Within r2SCAN, ThFeAsN (space group P4/nmm) is found to have a mean on site force constant (Th) of 256 N/m, a mean on site force constant (Fe) of 123 N/m, a mean on site force constant (As) of 130 N/m and a mean on site force constant (N) of 193 N/m.